Calculated properties

1. amorphous Al2O3 with 7.2 F per nm², surface F atom (bonded to Al, and to Al of the adsorbate; 0.4 Å above the adsorbate-free surface's top heavy atom) beside intact adsorbed AlMe2Cl, coverage 0.90 per nm²: HSE06 ΔSCF on r²SCAN+rVV10 geometries (remark: its lab check passed, but had no case like this; one small patch, and a learned potential made the glass; the surface is metastable, as it has a lower form; a bond of the surface opens) F 1s BE (vs. E_vac of the adsorbate-free surface, one-point calibration to experiment) 693.39 eV